DFT results

Q: What does r2SCAN meta-GGA give for Ag1 F4 Sc1 (P4/mmm, tetragonal)?
A: The electron effective mass m* is 0.64 mₑ.

Q: What does HSEsol give for Au1 Br1 Na2 (Fm-3m, cubic)?
A: The electron effective mass m* is 0.24 mₑ.

Q: What does SG4 give for O9 Pb4 Ta2 (P6_3/m, hexagonal) (remark: doubtful)?
A: The electron effective mass m* is 1.10 mₑ.

Q: What does LMBJ give for Be1 K1 P1 (P6_3/mmc, hexagonal)?
A: The electron effective mass m* is 0.50 mₑ.

Task: estimate the r2SCAN meta-GGA result for In3 Li1 Sb2 Te2 (P-4m2, tetragonal).
Answer: electron effective mass m* 0.07 mₑ

Q: What does r2SCAN meta-GGA give for Al1 As1 B2 P2 (Imm2, orthorhombic)?
A: The electron effective mass m* is 0.32 mₑ.

Task: estimate the TASK result for KAuS2 (P4/mbm).
Answer: electron effective mass m* 0.78 mₑ

Task: estimate the DFT-LDA result for Ba3Al2WO9 (P-3m1) (remark: doubtful).
Answer: electron effective mass m* 1.26 mₑ